{"formula": "nitrogen dangling bond with three Ga neighbours plus an added F atom, near the interface of Si₃N₄ grown on the polar faces of GaN", "case": "1.0 Å deep in GaN, interface 2, N-face (0001̄) GaN/Si₃N₄", "xc": "HISS", "remark": "one site in one model; the site was built around H, so may be tight; a lower structure may be missing; the passivant doesn't stay bonded at the defect; the defect moves or rebonds away from this site; its depth differs with its charge; not checked against measurements", "ΔE(passivation) with F₂ molecules as the source or sink of atoms, for εF at midgap in GaN (negative values exothermic) [eV]": -2.51, "ΔE_pass for HF → 1/2 H₂ passivation (exothermic < 0), EF at midgap of GaN [eV]": 0.53}